r²SCAN predicts that orthorhombic BaP2O6 (space group P212121) has a rms displacement at 298 K (Ba, a) of 0.095 Å, a rms displacement at 298 K (Ba, b) of 0.106 Å, a rms displacement at 298 K (Ba, c) of 0.094 Å, a rms displacement at 298 K (P, a) of 0.076 Å, a rms displacement at 298 K (P, b) of 0.087 Å and a rms displacement at 298 K (P, c) of 0.092 Å.
r2SCAN+rVV10 gives BaAu2SiS4 (space group I222) a rms displacement at 298 K (Ba, a) of 0.155 Å, a rms displacement at 298 K (Ba, b) of 0.151 Å, a rms displacement at 298 K (Ba, c) of 0.118 Å, a rms displacement at 298 K (Au, a) of 0.117 Å, a rms displacement at 298 K (Au, b) of 0.155 Å and a rms displacement at 298 K (Au, c) of 0.125 Å.